Computed values

Q: What does PBE+SOC give for InAlSb2 (space group #160) (at p = 1.5 GPa) (remark: doubtful: the gap is so narrow that the bands may be crossed or inverted)?
A: The calculated minimum vertical band gap is 0.126 eV.

Q: What does DFT (PBEsol) give for Hf2ZrCN2 (space group #5)?
A: The calculated VBM–CBM gap is 0.0 eV.